First-principles data

## Al1 C3 Ta1 Zr1 (space group C2)
r2SCAN results
density of states within about 0.4 eV of the Fermi level: 0.149 states/eV per atom

## Bi2 Ga2 Ge1 Se7 (space group P-3m1)
SCAN results
density of states within about 0.4 eV of the Fermi level: 0.143 states/eV per atom

## LuLaIr6B4 (space group P6/mmm), -1.5% uniaxial strain along [0001]
PBE results
density of states within about 0.4 eV of the Fermi level: 0.375 states/eV per atom
uniaxial stress, positive in tension: -2.917 GPa

## O8 Sn1 W3 (space group R-3), on the lattice of Zr3SnO8
PW91 results
density of states within about 0.4 eV of the Fermi level: 0.397 states/eV per atom